Calculated properties

With r2SCAN molecular dynamics, we obtain for the recoil ejection of AlF from the surface of fluorinated α-Al2O3(0001), with 15.3 bridging F per nm², then modified (O replaced by 2 F: 0.7 per nm²) (AlF given 17.78 eV along the outward surface normal as one unit, bound by 3 Al-F bonds, Al 1.63 Å beneath the top atom, 1.37 nm² cell, T = 0 K, one MD run, leaving fragment counted as the kicked atoms and any ligands that stayed on them, without those that detached) a kinetic energy of the departing fragment along the normal (at 77.67 fs) of 1.26 eV and a kinetic energy of the departing fragment along the normal (at 104.21 fs) of 0.37 eV. Calculations on the recoil ejection of HfCl3 from the surface of bare amorphous HfO₂ plus 5.0 HCl/nm² (outward-normal kick to the whole HfCl₃ group incl. shared ligands, 3 Hf-O and 2 Cl-Hf bonds to the surface, Hf 2.27 Å below the highest atom, 1.19 nm² cell, 0 K, one trajectory, 11.77 eV recoil, departing fragment = kicked atoms plus ligands that stayed on them, minus any that broke away) with r2SCAN molecular dynamics (remark: may be off, as the trajectory didn't conserve energy well; a learned potential made the glass) yield a kinetic energy of the departing fragment along the normal (at 231.97 fs) of 1.73 eV, a kinetic energy of the departing fragment along the normal (at 280.81 fs) of 1.46 eV and a kinetic energy of the departing fragment along the normal (at 336.7 fs) of 1.09 eV. With r2SCAN molecular dynamics, we obtain for the recoil ejection of Al from the surface of Br/Al(110) at a coverage of 6.7 atoms/nm² (kick along the outward normal to the Al atom, which has 7 Al-Al and 2 Al-Br bonds to the surface and lies 2.24 Å below the highest atom, 0.90 nm² cell at 0 K, one trajectory after a recoil of 9.541 eV, the departing fragment being the kicked atoms with any ligands that hung on them, less any that have broken away) a kinetic energy of the departing fragment along the normal (at 6.6 fs) of 8.82 eV, a kinetic energy of the departing fragment along the normal (at 13.85 fs) of 5.91 eV, a kinetic energy of the departing fragment along the normal (at 21.97 fs) of 2.39 eV, a kinetic energy of the departing fragment along the normal (at 44 fs) of 0.20 eV, a kinetic energy of the departing fragment along the normal (at 149.56 fs) of 0.03 eV and a kinetic energy of the departing fragment along the normal (at 211.89 fs) of 0.30 eV.